Simulation summary

Crystal & Symmetry & Case & Functional & Remark & Result & experiment \\
\hline
Ni12HgAl3 & P4/mmm & - & PET-OMat-S (machine-learned potential) & - & formation energy -0.26 eV/atom & - \\
Mo6W & Fmmm & +2.25% biaxial strain parallel to (001) & PET-OMat-S (machine-learned potential) & - & energy relative to the unstrained cell 19.74 meV/atom; mean in-plane stress, positive in tension 8.518 GPa & - \\
Zn4CdSSe4 & R3m & - & Stillinger-Weber (force field) & - & lowest optical phonon at the zone centre (negative if imaginary) 43.68 cm⁻¹ & - \\
GaAlPAs & Fmm2 & - & GFN1-xTB (tight binding) & - & energy relative to the P-4m2 order -10.26 meV/atom & - \\
NiNa5SO2 & P4/mmm & - & PBEsol & - & density of states within about 0.2 eV of the Fermi level 0.611 states/eV per atom; spin polarisation near the Fermi level -100 %; largest spin moment on one atom 0.778 μB & - \\
Ga2In2N3Sb & P1 & - & SCAN & - & density of states within about 0.2 eV of the Fermi level 0.193 states/eV per atom & - \\
AuNi & P-6m2 & - & LAK & - & density of states within about 0.2 eV of the Fermi level 1.515 states/eV per atom; mean Fermi velocity 2.356 10⁵ m/s; spin polarisation near the Fermi level -81.40 %; largest spin moment on one atom 0.773 μB & - \\
MnTiSr2O6 & P4/mmm & under 4 GPa pressure & PBEsol & not the ground state & volume 11.1 Å³/atom & - \\
SnSi2C3 & Cmc21 & - & LDA & - & hole mass (harmonic mean over directions) 0.639 m_e & - \\
2H-SnS2 & P-3m1 & +1.6% biaxial strain in the (0001) plane, other dimensions held & PBE+D3(BJ) & - & energy relative to the unstrained cell 5.294 meV/atom; mean in-plane stress, positive in tension 2.362 GPa & - \\
Zn2HgCdS4 & Cm & - & Stillinger-Weber (force field) & - & lowest optical phonon at the zone centre (negative if imaginary) 74.59 cm⁻¹ & - \\
elemental bismuth-I & - & - & PBE & - & bulk modulus 29 GPa & bulk modulus 31.5 GPa (298 K, isothermal) \\
GeP & - & sheet, +1.2% biaxial strain in its plane & HSE06@PBE & - & theoretical band gap 2.30 eV & - \\
WBa2O5 & Pnma & - & PET-OMat-S (machine-learned potential) & - & volume 16.1 Å³/atom & - \\
NbCoBa3O7 & Aea2 & - & PBE+U & - & volume 15.6 Å³/atom & - \\
YSi2NbO8 & I-4m2 & - & PBE & - & static dielectric constant 15.3 & - \\
Zr2PbBaO6 & Amm2 & - & r2SCAN & - & lattice constant a 8.362 Å; lattice constant b 5.914 Å; lattice constant c 5.981 Å; density 6.994 g/cm³; mean distance to the nearest neighbour 2.171 Å & - \\
Sn2CaSrO6 & Fm-3m & - & PBE+D3 & - & volume 13.8 Å³/atom & - \\
Sr3SiSe & P3m1 & - & PBEsol & - & mean electron effective mass 0.34 m_e & - \\
Sn2Ge5Si5 & Pm & - & GFN1-xTB (tight binding) & without LO-TO splitting & highest zone-center phonon frequency 412 cm-1 & - \\
CsMgBiH6 & P3m1 & - & r2SCAN & - & mean electron effective mass 0.88 m_e & - \\
Cu2SeCl2 & Pmmm & - & r²SCAN+D3(BJ) & - & volume 23.0 Å³/atom & - \\
ZnCdSn4O6 & Cm & -0.75% biaxial strain in the (010) plane & PBE & - & volume 17.7 Å³/atom & - \\
Mo2WS4TeSe & - & two-dimensional (2D) nanosheet & PBE0@PBE & - & theoretical smallest direct gap 2.921 eV & - \\
Ga2SeS & P-6m2 & uniaxial strain ε = -1.6% along [11-20] & HSE06@PBE & - & theoretical band gap 1.92 eV & - \\
RbKCa2F6 & Fm-3m & +3% uniaxial strain along [001] & HSE06@PBE & - & theoretical smallest direct gap 8.438 eV & - \\
MoW & Cmmm & - & LDA & without LO-TO splitting & highest zone-center phonon frequency 254 cm-1 & - \\
tetragonal silver monoxide & - & +3% biaxial strain parallel to (100) & PBEsol & - & lattice constant c 9.510 Å; density 7.668 g/cm³; mean distance to the nearest neighbour 2.043 Å; shortest distance from O to its first shell of neighbours 2.023 Å; longest distance from O to its first shell of neighbours 2.091 Å; strain normal to the (100) plane -3.942 % & unstrained AgO (P21/c): density 7.483 g/cm³ (298 K); unstrained AgO (tetragonal, I41/a): a = 6.833, c = 9.122 Å (neutron powder diffraction) \\
BaCaZr2O6 & P4/mmm & on the lattice of BaSrZr2O6 & PBE & - & mean distance to the nearest neighbour 2.255 Å; mean distance from the Ca site to its 12 nearest neighbours 2.923 Å & - \\
NbRuO4 & Cmmm & - & PET-OMat-S (machine-learned potential) & - & shear modulus (Hill average) 78.61 GPa; Young's modulus (Hill average) 210.3 GPa & - \\
ZnMgO2 & P3m1 & +1.6% biaxial strain parallel to (0001) & PBE & - & lattice constant a 3.351 Å; lattice constant c 15.37 Å; density 4.055 g/cm³; mean distance to the nearest neighbour 2.008 Å; shortest distance from Zn to its first shell of neighbours 2.014 Å; longest distance from Zn to its first shell of neighbours 2.032 Å & - \\
Ge3Si3N8 & R3 & +0.5% uniaxial strain along [0001] & PBE & - & lattice constant a 9.431 Å; lattice constant c 5.824 Å; density 4.599 g/cm³; mean distance to the nearest neighbour 1.775 Å; shortest distance from Si to its first shell of neighbours 1.743 Å; longest distance from Si to its first shell of neighbours 1.799 Å & - \\